compound, symmetry, system, functional, bulk modulus B [GPa]
In₂AlPBi₂, I-4m2, -, PET-OMAD-S (machine-learned potential), 44
ordered CsBa₀.₅Sr₀.₅Sb, Pccm, (1+1) SL, PBEsol, 14